Simulation summary

HSEsol run on monoclinic BiRbGeS₄ (space group P2₁/c) finished: formation enthalpy = -0.71 eV/atom